Simulation summary

monoclinic Cd₅S₂SeTe₂ (space group Cm) by r²SCAN → average electron effective mass 0.11 m0